Simulation summary

Calculations on nitrogen on the oxygen site in tetragonal Sn3O4 (tritin tetroxide) (No. 135) (Wyckoff position 8h (0.1, 0.62, 0)) with hybrid DFT (HSE06) (remark: further charges may be stable) yield a (-/0) level relative to the valence band maximum of 0.49 eV and a (-/0) level's depth below the conduction band minimum of 1.87 eV.